Task: estimate the r²SCAN result for a pair of carbon interstitials in Co [#225] (supercell size: 108 sites) (remark: not checked against measurements; r2SCAN overstates cobalt's moment; only an order of magnitude, with no vibrational entropy).
Answer: log10 of the equilibrium pairing constant (the pairs' concentration over the product of the lone atoms', all per host atom, in dilute solution at 100 °C) 3.0 and log10 of the equilibrium pairing constant (the pairs' concentration over the product of the lone atoms', all per host atom, in dilute solution at 400 °C) 2.2

Task: estimate the r²SCAN result for interstitial H near the interface of Si4O5N2 on Si(001) (8.2 Å into the Si from interface 2, bonded to 2 Si at charge +1, bonded to 1 Si at charge -1) (remark: one site in one model; a metastable level in HSE06; its depth differs with its charge; the same calculation in HSE06 missed its lab check).
Answer: transition level above valence band of Si (0/-1) 0.61 eV